Calculations on tetragonal TaSbO<sub>5</sub> (I4mm) with DFT-PBEsol yield a ΔH<sub>f</sub> of -1.90 eV atom⁻¹.

With DFT-PBE, we obtain for hexagonal Er<sub>2</sub>Ni<sub>12</sub>P<sub>7</sub> (P-6) a ΔH<sub>f</sub> of -0.78 eV atom⁻¹.

With PBE+D3(BJ), we obtain for ordered InTe0.25Se0.25S0.5 (P3m1, #156) (P3m1-ordered, unlike-pair fraction 0%) a ΔH<sub>f</sub> of -0.45 eV atom⁻¹.

With DFT-r2SCAN, we obtain for tetragonal Pb<sub>3</sub>ZrHf<sub>2</sub>O<sub>9</sub> (P4mm) (remark: doubtful: it includes the strain energy of another functional's geometry) a ΔH<sub>f</sub> of -2.82 eV atom⁻¹.

Calculations on trigonal Ga<sub>3</sub>AlN<sub>3</sub>P (P3m1) with PET-OMAD-S (machine-learned potential) yield a ΔH<sub>f</sub> of -0.55 eV atom⁻¹.

Calculations on hexagonal Mg<sub>4</sub>AsI<sub>5</sub> (P-62m) with DFT-PBEsol yield a ΔH<sub>f</sub> of -0.96 eV atom⁻¹.

With WC, we obtain for monoclinic W<sub>4</sub>S<sub>7</sub>Se (Cm) (remark: doubtful: it includes the strain energy of another functional's geometry) a ΔH<sub>f</sub> of -0.87 eV atom⁻¹.

With LDA+SOC, we obtain for trigonal In<sub>3</sub>P<sub>2</sub>Sb (P3m1) (remark: doubtful: it includes the strain energy of another functional's geometry) a ΔH<sub>f</sub> of -0.10 eV atom⁻¹.

Calculations on monoclinic TaWS<sub>2</sub>Se<sub>2</sub> (C2/m) with DFT (LDA) (remark: doubtful: it includes the strain energy of another functional's geometry) yield a ΔH<sub>f</sub> of -0.77 eV atom⁻¹.

With DFT-PBE, we obtain for VFeB (Pmma) a ΔH<sub>f</sub> of -0.57 eV atom⁻¹.

Calculations on trigonal GePb<sub>2</sub>C<sub>2</sub>Sn (P3m1) with DFT-PBE yield a ΔH<sub>f</sub> of 1.05 eV atom⁻¹.

Calculations on trigonal BiGa<sub>2</sub>N<sub>3</sub> (P3m1) with DFT-r2SCAN yield a ΔH<sub>f</sub> of -0.03 eV atom⁻¹.

With PET-OMat-S (machine-learned potential), we obtain for Fe3Co10Mn (P3m1) a ΔH<sub>f</sub> of 0.04 eV atom⁻¹.

Calculations on monoclinic AgAlB<sub>4</sub>C<sub>4</sub> (P2/m) with PET-OMat-S (machine-learned potential) yield a ΔH<sub>f</sub> of 0.04 eV atom⁻¹.

With DFT-PBE, we obtain for orthorhombic SrPbZr<sub>2</sub>O<sub>6</sub> (Pmm2) (remark: doubtful: it includes the strain energy of another functional's geometry) a ΔH<sub>f</sub> of -2.95 eV atom⁻¹.

Calculations on tetragonal SiGe (I-4m2) with optB86b-vdW (remark: doubtful: it includes the strain energy of another functional's geometry) yield a ΔH<sub>f</sub> of 0.28 eV atom⁻¹.